{"compound": "polar orthorhombic (Pca21) ZrO2 with Cr on 18.8% of the cation sites and compensating vacancies on 4.69% of the O sites", "system": "stress-free, one quasi-random Zr26Cr6O61 cell", "method": "PBEsol", "remark": "linear only in small fields", "tr(ε^S)/3 (static, relative)": 26.6, "static k value along the long a-axis at fixed strain": 22.6, "static relative permittivity ε_r along the b axis at constant strain": 26.9, "clamped static relative permittivity along the polar axis c": 30.2}
{"compound": "diamond (carbon)", "system": "interstitial hydrogen, charge-neutral paramagnetic centers with 1 unpaired electron, N_def = 1×10^20 cm^-3", "method": "PBEsol (partly with r2SCAN force constants) + T-matrix and Boltzmann transport", "remark": "the same calculation in r2SCAN missed its lab check; leaves out scattering by the defect's spin or reorientation; from a small supercell, whose images affect the defect strongly", "κ_L (300 K, massless defect, IFC perturbation only) [W/m·K]": 1270}
{"compound": "amorphous indium zinc oxide with an atomic In:Zn ratio of 1:5", "system": "Zn atom (bonded to 3 O and 1 H; to 4 O without the defect; 1.75 Å from the defect) at an O vacancy holding one H (charge +1; as H on metal; the missing O was bonded to 4 Zn; nearest metals Zn at 1.8 Å, Zn at 1.8 Å, Zn at 2.4 Å, Zn at 2.9 Å and Zn at 3.1 Å)", "method": "r²SCAN", "remark": "such values missed their lab check; a learned potential made the glass", "electric quadrupole interaction constant C_Q(⁶⁷Zn) [MHz]": 11.1, "η_Q": 0.73}
{"compound": "the gas-phase dissociation CF3SO3H → CF3SO2 + OH", "system": "parent molecule: trifluoromethanesulfonic acid", "method": "ωB97M-V//ωB97X-D3(BJ)", "remark": "not checked against measurements", "bond cleavage energy at 0 K [eV]": 3.73}